First-principles data

With HSE06 (partly with r2SCAN force constants) + T-matrix and Boltzmann transport, we obtain for Cu on C's site in 4H-SiC (space group P63mc) (4H polytype, quasi-cubic (k) C site, charge +3, Cu relaxed off the site, no free-carrier scattering, 1e20 defects/cm³, averaged over directions) (remark: the same calculation in r2SCAN missed its lab check on dopants that give free carriers; the defect's scattering is probably a little low; may not be converged in the phonon mesh; from a small supercell, whose images affect the defect strongly) a phonon thermal conductivity k_ph at 300 K for a Casimir length of 20 nm of 23.2 W/(m K), a phonon thermal conductivity k_ph at 300 K for a Casimir length of 100 nm of 46.1 W/(m K) and a phonon thermal conductivity k_ph at 300 K for a Casimir length of 1000 nm of 73.3 W/(m K).